Calculated properties

amorphous WO₃ network, reaction W-O + H2S → W-SH + H-O of one molecule with one W-O bond, at one 2.02 Å bond picked as typical, with the attacked W bonded to 5 O, and the leaving O to 2 W at an angle of 170° to the bond
functional: rev-vdW-DF2 on r2SCAN+rVV10 geometries
remark: not checked against measurements; a learned potential made the glass; other bonds change too; its cells are open ones, with large voids; the search is unsure in glasses with a metal
energy of the pre-reaction complex relative to the gas-phase molecule and the bare glass: -0.69 eV

MgO in Fm-3m, N on O's site, charge +1, 2 unpaired electrons
functional: PBEsol (partly with r2SCAN force constants) + T-matrix
remark: not checked against measurements; the defect's scattering is probably a little low; a charged defect's resonance can depend on the cell's size; leaves out scattering by the defect's spin or reorientation; sensitive to a small gap between the defect's levels
lowest-lying phonon scattering resonance frequency, phase-shift derived, sharp or broad: 3.4 THz

CaF2 in Fm-3m, B migration by the interstitial mechanism, path: the lowest for long-range travel, charge -1
functional: PBEsol
remark: a rival form or path lies close; the supercell may bias an open shell's anisotropy; not checked against measurements
lowest principal value of the elastic dipole difference, saddle point minus orientation-averaged ground state (positive = expansive): -4.5 eV
ΔP2 (ΔP1 ≤ ΔP2 ≤ ΔP3), principal values of the saddle-point elastic dipole minus the orientation-averaged ground-state dipole, positive = expansive: -2.4 eV
largest eigenvalue of ΔPij = Pij(saddle) − ⟨Pij(ground state)⟩ averaged over orientations (positive for lattice expansion): 6.2 eV

N on O's site near the interface of amorphous HfO2 on amorphous InGa3Zn2O8, 0.6 Å into the amorphous InGa3Zn2O8 from interface 1, at a site bonded to 1 Ga + 1 Hf + 1 Zn
functional: HSE06
remark: one site in one model; the glass itself may hold the carrier; includes a wider rearrangement of the stack; not converged with the cell's size; this method missed its lab check; includes rebonding
vertical trap level ET − EV(a-InGa₃Zn₂O₈) for charge +2 → +1: 4.02 eV
Franck-Condon shift in the final state of the +2 → +1 charge transition: 1.28 eV
vertical trap level ET − EV(a-InGa₃Zn₂O₈) for charge +1 → +2: 1.13 eV
Franck-Condon shift in the final state of the +1 → +2 charge transition: 1.61 eV
total mass-weighted displacement, +2/+1: 4.7 amu^½ Å

Si–H hydrolysis step for Si(SiH₃)F₂-H in water, facilitated by NH₃ (silicon cluster model), 3 further explicit waters, etchant at 1 mol/L, associative path
functional: LC-ωPBE-D3(BJ)/SMD//B3LYP-D4
remark: this method missed its lab check
maximum Gibbs energy rise from the reactants or any minimum to a later transition state at 25 °C: 65.2 kJ/mol
base-10 logarithm of the per-bond Eyring rate in s⁻¹ at 25 °C and an etchant concentration of 1 mol L⁻¹: 1.4

cubic Nb₃Al in Pm3̄n, isolated 0.2 nm thick (100) slab, 1 atomic layer, both faces Al/Nb-terminated
functional: RPBE on rescaled r2SCAN geometries
remark: functionals differ widely on its moments
largest atomic moment, m_max: 0.31 μ_B
minimum local magnetic moment (negative if antiparallel to the largest): 0.00 μ_B
sum of local magnetic moments per 3-atom cell: 0.61 μ_B

CH₃CH(CH₃)OH on MeCp-covered Ir(111) (MeCp coverage 1.9 nm⁻²), 1.61 nm² cell
functional: rev-vdW-DF2
carbon–carbon bond length in the adsorbate: 1.52 Å
adsorbate C–O bond length: 1.44 Å

amorphous form of Ga₂O₃, O atom (bonded to 3 Ga; 3.89 Å from the defect) at interstitial H (charge +1; as a hydroxyl; nearest metals Ga at 2.4 Å, Ga at 2.5 Å, Ga at 2.8 Å, Ga at 3.0 Å and Ga at 3.1 Å)
functional: r2SCAN
remark: such values missed their lab check; a learned potential made the glass; includes a lasting rearrangement of the glass
NQCC C_Q for ¹⁷O: 6.02 MHz
electric field gradient asymmetry parameter: 0.28

Pca2₁ ZrO₂ with 6.25% Ga on cation sites, compensated by vacancies on 1.56% of O sites, (001) film at -3% biaxial strain, one quasi-random Zr30Ga2O63 cell, uniform polarization reversal through the tetragonal structure
functional: r2SCAN
remark: not checked against measurements
ΔEsw (switching barrier): 55.3 meV per formula unit
total energy change on polarization reversal with the dopant configuration frozen: 39.2 meV per formula unit
Ps along c (ΔP/2): 53.2 μC cm⁻²

hydroxylated α-cristobalite SiO₂(101) (single silanols, 4.9 OH/nm²), C atom (in C8H11O2Si; bonded to 3 H and O; one of 2 alike) of the adsorbed product of the step O-H* + SiPh(OMe)3 → O-SiPh(OMe)2* + MeOH, coverage 0.61 per nm²
functional: r2SCAN ΔSCF on r2SCAN+rVV10 geometries
remark: not checked against measurements; the product may have lower forms
ΔBE(C 1s) referenced to C with 3 H neighbors and one O neighbor in gaseous SiPh(OMe)3: 0.06 eV

a-InGaZnO₄ with OH (reconstructed), OH → F at 3.4 nm⁻², recoil ejection of InF from the surface, kick along the outward normal to the group InF as a whole, which has 4 In-O and 1 In-F bonds to the surface and whose In lies 1.99 Å below the highest atom, 1.16 nm² cell at 0 K
functional: r2SCAN
remark: a learned potential made the glass
mean partial charge from Bader analysis on the oxygen attached to it before momentum transfer: -1.28 e

Si2N2O, recoiling N atom, sinoite structure, axes c < b < a, bonded to 3 Si, 200-atom cell at 0 K, kicked along [0.71 -0.33 1], 32° from pointing at a bonded neighbour, on a line that passes 0.9 Å from the Si atom 1.4 Å ahead
functional: r2SCAN molecular dynamics
remark: this method missed its lab check in oxides; from the kinematics of one head-on collision with a free atom
lowest H ion impact energy that can deliver the threshold recoil for any residual damage: 113 eV
lowest He ion impact energy that can deliver the threshold recoil for any residual damage: 41.1 eV
lowest B ion impact energy that can deliver the threshold recoil for any residual damage: 28.9 eV
lowest F ion impact energy that can deliver the threshold recoil for any residual damage: 29.1 eV
lowest Ar ion impact energy that can deliver the threshold recoil for any residual damage: 36.9 eV
lowest As ion impact energy that can deliver the threshold recoil for any residual damage: 53.5 eV

gas-phase reaction W(CO)5(NMe3) → W(CO)5 + NMe3
functional: a collision-limit estimate on r2SCAN-D4//PBE0-D3(BJ)
remark: not checked against measurements
log₁₀ of the upper-bound high-pressure-limit rate coefficient in s⁻¹ at 200 °C: 2.4
log₁₀ of the upper-bound high-pressure-limit rate coefficient in s⁻¹ at 300 °C: 5.2
log₁₀ of the upper-bound high-pressure-limit rate coefficient in s⁻¹ at 400 °C: 7.2

C_O with added H near the a-HfO₂/a-In₃GaZn₂O₈ interface, 2.5 Å into the amorphous In3GaZn2O8 from interface 1
functional: HSE06
remark: one site in one model; includes a wider rearrangement of the stack; its depth differs with its charge; the passivant doesn't stay bonded at the defect; not checked against measurements
Eb(H) referenced to H interstitial 6.3 Å inside a-In₃GaZn₂O₈, bound > 0, EF = EV of a-In₃GaZn₂O₈: -1.19 eV
binding energy (positive if bound) relative to interstitial H 6.3 Å into the amorphous In₃GaZn₂O₈, Fermi level at mid-gap of amorphous In₃GaZn₂O₈: -1.19 eV
binding energy (positive if bound) relative to interstitial H 6.3 Å into the amorphous In₃GaZn₂O₈, Fermi level at the CBM of amorphous In₃GaZn₂O₈: -0.94 eV

bond-breaking step CH₃OH* → CH₃O* + hydrogen adatom on ruthenium (101̄5) with a preadsorbed C₂H₅ density of 5.9 nm⁻², 1.35 nm² cell
functional: rev-vdW-DF2
remark: this method missed its lab check on clean surfaces' barriers; the layer has a lower arrangement that the search missed; the search may have missed a lower arrangement of the layer; any barrier to entering the layer is left out
ETS − E(gas-phase reactant): 0.12 eV

wurtzite GaN in P63mc, Cd on Ga's site next to Sc on Ga's site, charge 0, spin 1/2, about Cs symmetry, nucleus: Ga with 4 N at 1.94 to 1.95 Å, 4.37 Å from the atom with the most spin, mean of 2 alike
functional: PBEsol on HSE06 geometries
⁶⁹Ga quadrupolar coupling constant CQ: 2.40 MHz
spin density integrated over the atom's Voronoi cell: 0.001 electrons

the second transition state in the aqueous cleavage of the Si-Si bond of SiH(OH)2-SiH3 (a cluster model of silicon) by OH⁻ with N(CH3)4⁺, 3 further explicit waters, etchant at 1 mol/L, its parts already together, associative path; at this point: Si-Si breaks
functional: B3LYP-D4/C-PCM
internuclear distance of the scissile Si–Si bond to the leaving group: 2.949 Å
magnitude of the unstable-mode frequency: 148 1/cm

a single Co adatom on Ta(110) with W in a quarter of its top layer
functional: PBEsol
remark: the same calculation in r2SCAN+rVV10 missed its lab check on metal adatoms; functionals disagree on its spin; the added element's arrangement is assumed
adatom adsorption energy E_ads (gas-phase atom as zero, negative if bound): -5.662 eV

zincblende InAs in F4̄3m, Au_In, neutral, 2 unpaired electrons
functional: r2SCAN
remark: the host's gap nearly or wholly closes in this functional; sensitive to a small gap between the defect's levels
on-site spring constant k_min of gold in the most compliant direction: 4.4 eV/Å²
Au self-force constant in the principal direction of intermediate stiffness: 4.4 eV/Å²
on-site spring constant k_max of gold in the direction of greatest stiffness: 5.9 eV/Å²

baddeleyite-type HfO₂, nearest-neighbor C_O–Zr_Hf pair, charge +3, spin 1/2, on the O site with 3 Hf at a mean 2.08 Å, about C1 symmetry, nucleus: O with 1 C at 1.38 Å, 1 Hf at 2.19 Å and 1 Zr at 2.22 Å, 1.38 Å from the atom with the most spin
functional: PBEsol on HSE06 geometries
¹⁷O A_iso: -4.40 MHz
anisotropic ¹⁷O hyperfine coupling constant b (A∥ = a + 2b): -18.2 MHz
¹⁷O quadrupole coupling constant: -6.79 MHz
spin density integrated over the atom's Voronoi cell: 0.112 electrons

(CH₃)₃CNH₂ on C₆H₆-precovered Mo(110) (1.7 C₆H₆/nm²), 1.75 nm² cell
functional: r2SCAN+rVV10//rev-vdW-DF2
remark: the same calculation in rev-vdW-DF2 missed its lab check on clean surfaces; the clean surface's cell may differ in width
weakening of adsorption relative to the clean surface (positive if weaker): 0.27 eV

Si-I, Se_Si, neutral, 1e20 defects/cm³
functional: r2SCAN + T-matrix and Boltzmann transport
remark: this method missed its lab check; rough, as its electronic state depends on the k-points; sensitive to a small gap between the defect's levels
average inverse relaxation time for phonon-defect scattering at 1 THz: 0.45 ns⁻¹
average inverse relaxation time for phonon-defect scattering at 1.5 THz: 2.8 ns⁻¹
average inverse relaxation time for phonon-defect scattering at 2 THz: 13 ns⁻¹
average inverse relaxation time for phonon-defect scattering at 3 THz: 330 ns⁻¹
average inverse relaxation time for phonon-defect scattering at 4 THz: 170 ns⁻¹
average inverse relaxation time for phonon-defect scattering at 6 THz: 160 ns⁻¹

gaseous HfEtCl3, name: trichloro(ethyl)hafnium
functional: binary-encounter-Bethe (BEB) theory on G0W0 levels//ωB97X-D3(BJ)
remark: not checked against measurements
total electron ionization (EI) cross-section maximum: 20.3 Å²
position of the maximum in the electron ionisation cross-section: 70 eV

gaseous Rh(MeCp)(CO), name: carbonyl(methylcyclopentadienyl)rhodium
functional: binary-encounter-Bethe (BEB) theory on G0W0 levels//ωB97X-D3(BJ)
remark: not checked against measurements; a ground state's spin is unsure
electron-impact total ionization cross section (TICS) at 8 eV: 0.328 Å²
electron-impact total ionization cross section (TICS) at 10 eV: 1.40 Å²
electron-impact total ionization cross section (TICS) at 12 eV: 2.93 Å²
electron-impact total ionization cross section (TICS) at 15 eV: 5.50 Å²
electron-impact total ionization cross section (TICS) at 20 eV: 10.7 Å²
electron-impact total ionization cross section (TICS) at 30 eV: 18.1 Å²

otherwise H-terminated Ge(110), reaction Si3H8(g) → Si3H7* + H* (dissociative adsorption) at two bonded surface atoms (bare Ge and bare Ge), 1.36 nm² cell
functional: transition-state theory on HSE06-D3(BJ)//r2SCAN+rVV10 with a ωB97M-V cluster correction
remark: r2SCAN+rVV10 missed its lab check on barriers; a lower path may exist
log10 of the reaction rate per free site in s⁻¹ from the gas at 1 Torr and 300 °C: -3.4
log10 of the reaction rate per free site in s⁻¹ from the gas at 1 Torr and 400 °C: -2.8
log10 of the reaction rate per free site in s⁻¹ from the gas at 1 Torr and 500 °C: -2.4
log10 k (s⁻¹) for barrier crossing from the adsorbed state, 300 °C: 3.1
log10 k (s⁻¹) for barrier crossing from the adsorbed state, 400 °C: 4.5
log10 k (s⁻¹) for barrier crossing from the adsorbed state, 500 °C: 5.4

amorphous phase of In-Ga-Zn-O with 2:1:1 cation stoichiometry, In atom (bonded to 5 O; 3.38 Å from the defect) at two interstitial H from a split H2 (charge 0; as one H on metal and a hydroxyl; the metals nearest to either H are In at 1.7 Å, Zn at 2.5 Å, Ga at 2.6 Å, In at 2.6 Å and Ga at 3.0 Å)
functional: r2SCAN
remark: such values missed their lab check, which had only other elements; a learned potential made the glass; the structure isn't a minimum in HSE06
nuclear quadrupole interaction constant C_Q(¹¹⁵In): -504 MHz
electric field gradient asymmetry parameter: 0.42

amorphous In-Zn-O with In:Zn = 2:1, O atom (bonded to 2 In and 1 Zn; 3.50 Å from the defect) at an O vacancy (charge +2; the missing O was bonded to 4 In; nearest metals In at 2.4 Å, In at 2.5 Å, In at 2.5 Å, In at 2.7 Å and Zn at 3.5 Å)
functional: r2SCAN
remark: not checked against measurements; a learned potential made the glass; without the cell's charged background, about 0.2 eV higher per unit of positive charge; with the core hole its sign may differ
O 1s binding energy shift in the initial-state approximation, relative to the O mean in the pristine film: -0.01 eV
defect-induced initial-state shift in the O 1s binding energy of the same atom: -0.03 eV

the gas-phase abstraction Nb(N(CH3)2)5 + H → Nb(CH3NCH2)(N(CH3)2)4 + H2
functional: transition-state theory with Eckart tunneling on r2SCAN-D4//ωB97X-D3(BJ)
remark: not checked against measurements
log10 k at 100 °C (high-pressure limit, k in cm³ molecule⁻¹ s⁻¹): -8.7
log10 k at 200 °C (high-pressure limit, k in cm³ molecule⁻¹ s⁻¹): -8.8
log10 k at 300 °C (high-pressure limit, k in cm³ molecule⁻¹ s⁻¹): -8.9
log10 k at 400 °C (high-pressure limit, k in cm³ molecule⁻¹ s⁻¹): -9.0

H loss from cyclo[C(CH₂CH₃)CH₂CH₂CH₂CH₂]* to the surface, giving cyclo[C(CH₂CH₃)CH₂CH₂CH₂CH]* + H*, on Co/Si-terminated CoSi₂(110)
functional: harmonic transition-state theory on rev-vdW-DF2
remark: this method missed its lab check on barriers
log10 of the forward rate constant in s⁻¹ at 200 °C: 7.6
log10 of the forward rate constant in s⁻¹ at 300 °C: 8.6
log10 of the forward rate constant in s⁻¹ at 400 °C: 9.3
base-10 logarithm of the per-site reverse rate constant in s⁻¹ at 300 °C and unit coverages: 6.6

the reaction CH3N(C)CH2C(CH3)O* + O* → CH3N(C)CH2C(CH2)O* + OH* on Ni(111)
functional: r2SCAN+rVV10//rev-vdW-DF2
remark: not checked against measurements
reaction energy with each species adsorbed separately: -0.44 eV

amorphous Ga-Zn-O with Ga:Zn = 1:1, O atom (bonded to 2 Ga and 1 Zn; 2.83 Å from the defect) at an O vacancy holding two H (charge +2; as one H on metal and a hydroxyl; the missing O was bonded to 2 Ga and 1 Zn; nearest metals Zn at 1.7 Å, Ga at 1.8 Å, Ga at 3.0 Å, Ga at 3.1 Å and Ga at 3.6 Å)
functional: HSE06 on r2SCAN geometries
remark: such values missed their lab check; a learned potential made the glass; includes a lasting rearrangement of the glass
NQCC C_Q for ¹⁷O: 5.00 MHz

bilayer of GaSe-type Ga2SeTe (Se-Ga-Ga-Te from the bottom) on SnSe2 in AbC BaaB stacking, sites lettered from the bottom, anions in capitals, strained to a common lattice
functional: optB86b-vdW
remark: not checked against measurements; rough, as the gap is nearly or fully closed
calculated Eg: 0.02 eV